{"compound": "the gas-phase reaction WOF4 → WF4 + O", "method": "rev-vdW-DF2//PBE0-D3(BJ)", "remark": "not checked against measurements", "enthalpy of reaction at 298 K [kJ mol⁻¹]": 744.1}
{"compound": "isolated Mo adatom on Mo-doped Ru(0001) (25% substitution in the first layer)", "method": "transition-state theory on RPBE with r²SCAN+rVV10's prefactor", "remark": "not checked against measurements; the added element's arrangement is assumed", "hopping rate per path in the easiest direction at 25 °C [s⁻¹]": 0.0029, "hopping rate per path in the easiest direction at 100 °C [s⁻¹]": 3.2, "hopping rate per path in the easiest direction at 250 °C [s⁻¹]": 9200, "hopping rate per path in the easiest direction at 400 °C [s⁻¹]": 760000}